Calculated properties

[MACE-MPA-0+D3(BJ) (machine-learned potential)] PbLaSbO₆ (space group P312, No. 149): energy of formation = -2.09 eV per atom
[rVV10] Pb₃SnF₄Br₄ (space group Cm, No. 8): energy of formation = -1.81 eV per atom
[HSE06] TiCo2Ni (space group P4/mmm) (remark: doubtful: it includes the strain energy of another functional's geometry): energy of formation = -0.34 eV per atom
[PET-OMat-S (machine-learned potential)] AlZr₂SiGe (space group Imm2, No. 44): energy of formation = -0.69 eV per atom
[PBEsol] Li2CaSiSe4 (space group I-4): energy of formation = -1.07 eV per atom
[MACE-MPA-0 (machine-learned potential)] L10 PtZn: energy of formation = -0.57 eV per atom
[PBEsol] Pt₃HfMg₂ (space group P4/mmm, No. 123): energy of formation = -0.89 eV per atom
[r2SCAN+SOC] GaZn₂Cd (space group P4/mmm, No. 123): energy of formation = 0.12 eV per atom